## PbTe in P63/mmc, ε_[11-20] = -1.6%, uniaxial
GFN1-xTB (tight binding) results
frequency of the lowest Γ-point optical mode (negative values denote imaginary frequencies): 57.69 cm⁻¹

## Y2CoPdC in P4/mmm
DFT-PBEsol results
frequency of the lowest Γ-point optical mode (negative values denote imaginary frequencies): 39.03 cm⁻¹
phonon contribution to the basal-plane electrical resistivity at 300 K: 20.93 μΩ cm
phonon-induced electrical resistivity in the c direction at 300 K: 7.644 μΩ cm
electron-phonon coupling parameter: 0.285
electronic mean free path ℓ at 300 K: 11.50 nm